First-principles data

* Mg2Pt3O8 [C2/m], substitutional Ni impurity at the Mg site (NiMg): r2SCAN with HSE06 band edges (remark: further charges may be stable) unpaired-spin count for q = 0 2
* LuY3O6 [C2], substitutional Zr impurity at the Y site (ZrY), Wyck. 4c, x/a = 0.22, y/b = 0.53, z/c = 0.47: r2SCAN with HSE06 band edges unpaired-spin count for q = +1 0.00, unpaired-spin count for q = 0 1, unpaired-spin count for q = -1 0.00
* SrMgP3O2N5 [P2_1/c], N monovacancy (VN), atomic position 4e: 0.32, 0.02, 0.7: r2SCAN with HSE06 band edges (remark: further charges may be stable) unpaired-spin count for q = +1 0.00, unpaired-spin count for q = 0 1, unpaired-spin count for q = -1 0.00
* BaPd(PO4)2 [C2/m], Pd vacancy: r2SCAN with HSE06 band edges unpaired-spin count for q = 0 2, unpaired-spin count for q = -1 1, unpaired-spin count for q = -2 2, unpaired-spin count for q = -3 1
* Rb2SrThS4 [P2/m], substitutional Nb impurity at the Th site (NbTh): r2SCAN+rVV10 with HSE06 band edges (remark: further charges may be stable) unpaired-spin count for q = +1 0.00, unpaired-spin count for q = 0 1, unpaired-spin count for q = -1 2
* KSi2P3 [C2/c], Cr on Si's site, site 8f at 0.22 0.44 0.63: r2SCAN with HSE06 band edges (remark: further charges may be stable) unpaired-spin count for q = +1 1, unpaired-spin count for q = 0 2, unpaired-spin count for q = -1 3
* TiAs2O7 [C2/c], interstitial H: r2SCAN with HSE06 band edges unpaired-spin count for q = +1 0.00, unpaired-spin count for q = 0 1, unpaired-spin count for q = -1 0.00
* Ba2Si5N8 [Pmn2_1], substitutional Ni impurity at the Si site (NiSi), 4b site (0.25, 0.66, 0.19): r2SCAN with HSE06 band edges (remark: further charges may be stable) unpaired-spin count for q = -1 3, unpaired-spin count for q = -2 2, unpaired-spin count for q = -3 1
* Ca2Ge3O8 [C2/m], Ca-on-Ge antisite defect (CaGe), Wyckoff position 4h (0, 0.26, 0.5): r2SCAN with HSE06 band edges (remark: further charges may be stable) unpaired-spin count for q = -1 1, unpaired-spin count for q = -2 0.00
* zinc hexafluorostannate [R-3], Zn-on-Sn antisite defect (ZnSn): r2SCAN with HSE06 band edges (remark: further charges may be stable) unpaired-spin count for q = 0 2, unpaired-spin count for q = -1 1, unpaired-spin count for q = -2 0.00
* 2H-tungsten diselenide, Fe at an interstitial site (Fe_i): r2SCAN+rVV10 with HSE06 band edges unpaired-spin count for q = +1 3, unpaired-spin count for q = 0 2, unpaired-spin count for q = -1 1
* Ruddlesden-Popper Sr2HfO4 [I4/mmm], substitutional Li impurity at the Sr site (LiSr): r2SCAN with HSE06 band edges (remark: The perfect crystal gains by a distortion that a defect or a carrier set off in another calculation, so it is probably unstable at 0 K, and these numbers are for the undistorted form) unpaired-spin count for q = +1 0.00, unpaired-spin count for q = 0 1, unpaired-spin count for q = -1 0.00